Calculated properties

## Eu4AmO(BO3)3 [Cm]
DFT (r2SCAN) results
Eu spin moment magnitude (with SOC): 6.57 μB
Am spin moment magnitude (with SOC): 5.63 μB
net spin moment μS from a spin-orbit calculation: 33.75 μB per formula unit